Computed values

bare Cu(111) surface, reaction Ru(EtCp)2 → C14H17Ru* + H* (by C-H scission; Ru(EtCp)2 = bis(ethylcyclopentadienyl)ruthenium) at a full inhibitor layer of trichloro(propyl)silane (bound by Si(nPr)Cl3 → SiC3H7Cl2* + Cl*; 2.0 per nm²), less one molecule per cell,, 1.48 nm² of surface per supercell; r2SCAN+rVV10 (remark: not checked against measurements; an unconfirmed saddle; the inhibitors move aside, over an unknown barrier); E<sub>TS</sub> relative to the separated reactants 0.04 eV; ΔE‡ (from the adsorbed state) 1.32 eV; inhibitor-induced shift in transition-state energy (inhibited minus uninhibited surface, each at its best site) 0.08 eV
CH<sub>2</sub>C(CH<sub>2</sub>)CCH* on mixed Ru/Si-terminated RuSi(110) (CsCl structure); rev-vdW-DF2; Bader net charge Q<sub>ads</sub> -2.13 e; work function change upon adsorption at one adsorbate per 0.97 nm² -0.65 eV; highest adsorbate normal-mode frequency (harmonic approximation) 3114 cm^-1
hydroxylated (-111) surface of monoclinic HfO<sub>2</sub> with 2.3 terminal and 2.3 bridging OH groups per nm², surface O atom (bonded to 3 Hf, and to Zr of the adsorbate; 1.5 Å below the adsorbate-free surface's top heavy atom) beside the adsorbed product of the step O-H* + ZrCl4 → O-ZrCl3* + HCl, adsorbate coverage of 0.76 per nm²; r2SCAN+rVV10 (remark: the product may have lower forms); smallest bond length d(O–Hf) 2.13 Å; maximum O–Hf bond length 2.25 Å; distance from surface O to the bonded Zr atom of the adsorbate 2.25 Å
amorphous InGaZnO4 (cooled at 270 K/ps), O atom (bonded to 3 Ga; 3.72 Å from the defect) at interstitial H (charge -1; as a hydroxyl; nearest metals Ga at 2.3 Å, Ga at 2.6 Å, In at 2.9 Å, Ga at 2.9 Å and Zn at 3.0 Å); DFT-r2SCAN (remark: not checked against measurements; a learned potential made the glass; metals trap two of the electrons, and in HSE06 such forms are almost never as stable as charge +1; includes a lasting rearrangement of the glass; without the cell's charged background, about 0.2 eV higher per unit of positive charge; with the core hole its sign may differ); ΔE<sub>B</sub>(O 1s, initial state) with respect to the pristine-film O average -0.23 eV; O 1s binding energy shift without final-state effects, relative to the same atom in the absence of the defect -0.02 eV
IrAl (space group Pm-3m), free-standing wire, 0.57 nm across and running along [110],, longitudinal transport at 300 K, one 8-atom Al<sub>4</sub>Ir<sub>4</sub> unit per period; PBEsol + non-self-consistent spin-orbit coupling on rescaled r2SCAN geometries (remark: not checked against measurements); ballistic conductance for a Fermi level shift of -0.2 eV 2.96 G₀; ballistic conductance for a Fermi level shift of -0.1 eV 2.27 G₀; ballistic conductance for a Fermi level shift of +0.1 eV 1.34 G₀; ballistic conductance for a Fermi level shift of +0.2 eV 2.56 G₀
2D MoS<sub>2</sub> (one monolayer thick) after uptake of 1.4 F atoms per nm², reaction HF(g) → F(surface) + 1/2 H2(g), periodic surface cell, 1.40 nm² in area; RPBE//r2SCAN+rVV10 (remark: not checked against measurements); coverage-averaged reaction energy, 0 → this coverage 2.15 eV
reaction 4 Ir(C2H4)2Cp(g) + 7 SiH2Cl2(g) → Ir4Si5(s) + 4 CpH(g) + 2 SiCl2(g) + 8 C2H4(g) + 10 HCl(g); RPBE//rev-vdW-DF2 (remark: this method missed its lab check, putting depositions too far uphill); ZPE-uncorrected reaction energy (electronic energies only) 2.61 eV; reaction Gibbs energy at 200 °C with all gaseous species at partial pressures of 1 bar -6.77 eV; reaction Gibbs energy at 300 °C with all gaseous species at partial pressures of 1 bar -8.62 eV; reaction Gibbs energy at 400 °C with all gaseous species at partial pressures of 1 bar -10.44 eV
the reaction Me-amd* + HCOOH* → HMe-amd* + HCOO* on Ni(111), HMe-amd: N,N'-dimethylacetamidine, Me-amd: N,N'-dimethylacetamidinate; rev-vdW-DF2; length of the breaking O-H bond in the transition state 1.02 Å; forming N-H bond distance at the TS 1.84 Å; TS imaginary mode frequency with a frozen slab (absolute value) 116 cm^-1; q<sub>ads</sub>(TS), net Bader charge -0.67 e; ZPE correction to the forward barrier -0.03 eV
bare W(110) surface, MoO2Cl2 adsorbed on a full inhibitor layer of butanethiol (bound by BuSH → C4H9* + S* + ½ H2; 2.7 per nm²), A = 1.48 nm², P = 10 Pa; transition-state theory on r2SCAN+rVV10 (remark: not checked against measurements; the adsorbed precursor is ionized, so this holds only at about one per cell; with estimated vibrations); log10 of the equilibrium fractional coverage of the molecular (non-dissociated) precursor state at 400 °C, ignoring its reactions -6.4
methylated amorphous SiO2 (a model of SiOCH), with 2.8 Si-CH3 and 1.4 OH per nm², H2 adsorbed on a full inhibitor layer of butylphosphonic acid (bound by BuPO3H2 + OH* → PC4H10O3* + H2O; 0.7 per nm²), 1.45 nm² cell, gas at 10 Pa; transition-state theory on HSE06-D3(BJ)//r2SCAN+rVV10 (remark: r2SCAN+rVV10 missed its lab check on layers' densities and losses; one patch of a glass that a learned potential made; the slab may have a lower form); log10 of the equilibrium fractional coverage of the molecular (non-dissociated) precursor state at 250 °C, ignoring its reactions -7.9
gaseous Zr(MeCp), name: (methylcyclopentadienyl)zirconium; ωB97M-V//ωB97X-D3(BJ) (remark: a ground state's spin is unsure); ground-state spin multiplicity (2S + 1) 4
gas-phase reaction [GaMe2Br]2 → 2 GaMe2Br; ωB97M-V//PBE0-D3(BJ); 298 K dissociation enthalpy 100.0 kJ mol⁻¹; reaction Gibbs free energy at 298 K and 1 bar 45 kJ mol⁻¹; reaction Gibbs free energy at 500 K and 1 bar 6 kJ mol⁻¹; reaction Gibbs free energy at 700 K and 1 bar -31 kJ mol⁻¹